HISS gives CoFeMn2N4 (#82) a density of states within about 0.4 eV of the Fermi level of 0.296 states/eV per atom.

r2SCAN predicts that Hf2RhNiCu2Al2 (P-4m2) has a density of states within about 0.4 eV of the Fermi level of 0.487 states/eV per atom.

HSE06 gives a neutral Ba vacancy in Ba2MgPtO6 (Fm-3m) (30-atom cell) a density of states within about 0.4 eV of the Fermi level of 0.551 states/eV per atom.

HSE06 predicts that Al-site As in gamma titanium monoaluminide (dopant: As, 12.5%) has a density of states within about 0.4 eV of the Fermi level of 0.499 states/eV per atom.

HSE06 gives N-site C (site 2 of 8) in ordered Hf0.25Zr0.125Ti0.625N (#160) (dopant: C, 4.17%) a density of states within about 0.4 eV of the Fermi level of 0.295 states/eV per atom.

PBEsol predicts that ordered Ba1.5Sr0.5IrO4 (#38) has a density of states within about 0.4 eV of the Fermi level of 0.464 states/eV per atom.

LDA predicts that Al-site Cd (site 1 of 3) in Al6CuRu7 (#123) (dopant: Cd, 16.7%) has a density of states within about 0.4 eV of the Fermi level of 0.973 states/eV per atom.

GAM gives Mg-site Cd in SnMnMg (#129) (1 of 8 replaced) a density of states within about 0.4 eV of the Fermi level of 0.571 states/eV per atom, a spin polarisation near the Fermi level of -39.60 %, a net spin moment of the cell of 30.28 μB and a largest spin moment on one atom of 3.808 μB.

HSE06 predicts that Sn-site Ni in CoSn2 (cobalt distannide) (#140) (dopant: Ni, 25%) has a density of states within about 0.4 eV of the Fermi level of 0.354 states/eV per atom.

PBEsol predicts that ordered Nb2WSi1.5Ge0.5 (#38) has a density of states within about 0.4 eV of the Fermi level of 0.592 states/eV per atom, a shear modulus (Hill average) of 124.7 GPa, a Young's modulus (Hill average) of 315.2 GPa, a highest zone-centre vibration of the computed cell of 462.7 cm⁻¹, an energy of mixing from Nb2WSi2 and Nb2WGe2 in the P4/mbm structure of 0.156 meV/atom and a Poisson's ratio (Hill average) of 0.264.

PBEsol gives neutral interstitial O in Cu2TiGe (#123) (supercell size: 32 atoms) a density of states within about 0.4 eV of the Fermi level of 0.477 states/eV per atom.

r2SCAN gives a neutral O vacancy in YMn7O12 (Im-3) (40-atom cell) (remark: not the ground state) a density of states within about 0.4 eV of the Fermi level of 0.180 states/eV per atom, a spin polarisation near the Fermi level of 89.12 %, a net spin moment of the cell of 56 μB and a largest spin moment on one atom of 4.029 μB.

r2SCAN gives ZnAlTa10 (#12) a density of states within about 0.4 eV of the Fermi level of 0.931 states/eV per atom and an energy of mixing from Ta5Al and Ta5Zn in the Cmmm structure of -1.810 meV/atom.

PBEsol gives Pt-site Ni (next to 6 Cu, 2 In and 4 Pt) in InCu2Pt3 (#12) (1 of 18 replaced) a density of states within about 0.4 eV of the Fermi level of 0.448 states/eV per atom.

rev-vdW-DF2 gives Hf3Ge2 (#127) a density of states within about 0.4 eV of the Fermi level of 0.667 states/eV per atom.

PBEsol predicts that Sb-site Bi in Ba3SbO6 (#148) (1 of 4 replaced) has a density of states within about 0.4 eV of the Fermi level of 0.828 states/eV per atom.